Formula	Symmetry	System	Functional	κ_L,c(300 K) from DFT (r2SCAN) + phonon BTE [W m⁻¹ K⁻¹]
TmPtOS2Cl	P-3m1, No. 164	-	r²SCAN+rVV10	0.62
Li2ZnMo2N4	R-3m, No. 166	temperature: 300	r2SCAN	3.23